Simulation summary

Q: What does DFT-r2SCAN give for Chevrel Mo6LiS8?
A: The average QTAIM atomic volume of Li is 4.4 Å³, the average QTAIM atomic volume of Mo is 13.1 Å³ and the average QTAIM atomic volume of S is 23.8 Å³.

Task: estimate the DFT-r2SCAN result for Mn4NiPt5 [Pmmm].
Answer: average QTAIM atomic volume of Mn 10.1 Å³, average QTAIM atomic volume of Ni 10.5 Å³ and average QTAIM atomic volume of Pt 18.5 Å³

Task: estimate the r2SCAN+rVV10 result for CrFeRb2Se4 [Fddd].
Answer: average QTAIM atomic volume of Rb 28.7 Å³, average QTAIM atomic volume of Fe 13.3 Å³, average QTAIM atomic volume of Cr 11.9 Å³ and average QTAIM atomic volume of Se 37.9 Å³

Task: estimate the r2SCAN+rVV10 result for SnHgTl2Br4 [C2/m].
Answer: average QTAIM atomic volume of Tl 29.1 Å³, average QTAIM atomic volume of Hg 34.6 Å³, average QTAIM atomic volume of Sn 23.3 Å³ and average QTAIM atomic volume of Br 35.3 Å³

Task: estimate the r2SCAN+rVV10 result for YTlNa2Cl6 [R-3].
Answer: average QTAIM atomic volume of Na 9.5 Å³, average QTAIM atomic volume of Tl 32.2 Å³, average QTAIM atomic volume of Y 13.9 Å³ and average QTAIM atomic volume of Cl 35.8 Å³

Task: estimate the r2SCAN+rVV10 result for NaOH·4H2O [C2].
Answer: average QTAIM atomic volume of Na 9.1 Å³, average QTAIM atomic volume of O 19.1 Å³ and average QTAIM atomic volume of H 1.7 Å³

Q: What does DFT-r2SCAN give for Al9Rh2Ca [P6/mmm]?
A: The average QTAIM atomic volume of Ca is 16.6 Å³, the average QTAIM atomic volume of Rh is 38.6 Å³ and the average QTAIM atomic volume of Al is 14.1 Å³.

Q: What does DFT-r2SCAN give for Zn2NiLa [R3m]?
A: The average QTAIM atomic volume of La is 24.7 Å³, the average QTAIM atomic volume of Ni is 17.6 Å³ and the average QTAIM atomic volume of Zn is 18.0 Å³.

Task: estimate the r2SCAN+rVV10 result for RbZnAuSe2 [Cmme].
Answer: average QTAIM atomic volume of Rb 29.0 Å³, average QTAIM atomic volume of Zn 13.9 Å³, average QTAIM atomic volume of Au 26.9 Å³ and average QTAIM atomic volume of Se 32.3 Å³

Task: estimate the DFT-r2SCAN result for AgPd15Fe4 [P4/mmm].
Answer: average QTAIM atomic volume of Fe 10.8 Å³, average QTAIM atomic volume of Pd 15.6 Å³ and average QTAIM atomic volume of Ag 15.0 Å³

Q: What does r2SCAN+rVV10 give for Cs3RbAu [Cmcm]?
A: The average QTAIM atomic volume of Cs is 72.1 Å³, the average QTAIM atomic volume of Rb is 118.1 Å³ and the average QTAIM atomic volume of Au is 59.0 Å³.

Q: What does DFT-r2SCAN give for Zn3IrRh2Y3 [P-62m]?
A: The average QTAIM atomic volume of Y is 15.1 Å³, the average QTAIM atomic volume of Rh is 25.7 Å³, the average QTAIM atomic volume of Ir is 24.8 Å³ and the average QTAIM atomic volume of Zn is 15.9 Å³.

Task: estimate the r2SCAN+U+rVV10 result for VScNaBr6 [P-31c].
Answer: average QTAIM atomic volume of Na 9.6 Å³, average QTAIM atomic volume of Sc 10.3 Å³, average QTAIM atomic volume of V 12.2 Å³ and average QTAIM atomic volume of Br 36.4 Å³

Task: estimate the r2SCAN+rVV10 result for MoWSeS3 [P3m1].
Answer: average QTAIM atomic volume of W 13.3 Å³, average QTAIM atomic volume of Mo 12.5 Å³, average QTAIM atomic volume of Se 22.8 Å³ and average QTAIM atomic volume of S 21.2 Å³

Task: estimate the DFT-r2SCAN result for Sc4MgIr2Ga [R-3m].
Answer: average QTAIM atomic volume of Sc 11.1 Å³, average QTAIM atomic volume of Mg 6.8 Å³, average QTAIM atomic volume of Ir 35.7 Å³ and average QTAIM atomic volume of Ga 21.5 Å³

Q: What does DFT-r2SCAN give for AuMgCa [I4/mmm]?
A: The average QTAIM atomic volume of Ca is 15.4 Å³, the average QTAIM atomic volume of Mg is 9.9 Å³ and the average QTAIM atomic volume of Au is 46.3 Å³.

Q: What does DFT-r2SCAN give for USi2 [I41/amd]?
A: The average QTAIM atomic volume of U is 20.8 Å³ and the average QTAIM atomic volume of Si is 17.6 Å³.

Q: What does DFT-r2SCAN give for TcSr2LiN4 [P21/m]?
A: The average QTAIM atomic volume of Li is 3.3 Å³, the average QTAIM atomic volume of Sr is 17.0 Å³, the average QTAIM atomic volume of Tc is 11.6 Å³ and the average QTAIM atomic volume of N is 17.2 Å³.

Task: estimate the DFT-r2SCAN result for Ta4LaN6 [Cmcm].
Answer: average QTAIM atomic volume of La 16.5 Å³, average QTAIM atomic volume of Ta 10.7 Å³ and average QTAIM atomic volume of N 11.6 Å³

Task: estimate the DFT-r2SCAN result for Bi2CaO4 [C2/m].
Answer: average QTAIM atomic volume of Ca 12.0 Å³, average QTAIM atomic volume of Bi 22.7 Å³ and average QTAIM atomic volume of O 15.6 Å³

Task: estimate the DFT-r2SCAN result for CaSbO2I [P21/m].
Answer: average QTAIM atomic volume of Ca 13.2 Å³, average QTAIM atomic volume of Sb 20.6 Å³, average QTAIM atomic volume of O 15.3 Å³ and average QTAIM atomic volume of I 46.7 Å³

Q: What does r2SCAN+rVV10 give for Cu2Se3O6 [P-1]?
A: The average QTAIM atomic volume of Cu is 11.9 Å³, the average QTAIM atomic volume of Se is 19.3 Å³ and the average QTAIM atomic volume of O is 14.5 Å³.

Q: What does DFT-r2SCAN give for CuNa2K3F9 [P21/m]?
A: The average QTAIM atomic volume of K is 19.2 Å³, the average QTAIM atomic volume of Na is 7.3 Å³, the average QTAIM atomic volume of Cu is 6.8 Å³ and the average QTAIM atomic volume of F is 15.1 Å³.

Task: estimate the r2SCAN+U result for MnMgLa2Sr2O8 [P4/mmm].
Answer: average QTAIM atomic volume of Sr 15.4 Å³, average QTAIM atomic volume of La 18.5 Å³, average QTAIM atomic volume of Mg 4.0 Å³, average QTAIM atomic volume of Mn 6.7 Å³ and average QTAIM atomic volume of O 13.2 Å³